First-principles data

| formula | symmetry | case | functional | remark | substitution energy [eV] |
|---|---|---|---|---|---|
| SnSTe | #160 | Hf-on-Sn substitution (3-fold site), substitution level 1/8 | AM05 | doubtful: it includes the strain energy of another functional's geometry | -2.5 |
| InGaZnO4 | R3m | B substituting for Zn, 1 in 4 | DFT (r2SCAN) | - | 0.3 |